Calculations on non-crystalline Ge–Te–Se (27 at.% Ge, 63 at.% Te and 10 at.% Se) with r2SCAN with HSE06's shift (remark: a learned potential made the glass; this method failed a lab check: Tauc gap, between like materials) yield a calculated Tauc gap of 0.640 eV.
With r2SCAN with HSE06's shift, we obtain for non-crystalline germanium titanium oxide (Ge₀.₆₈Ti₀.₃₂O₂) (remark: a learned potential made the glass) a calculated Tauc gap of 4.70 eV and a refractive index at 633 nm of 1.830.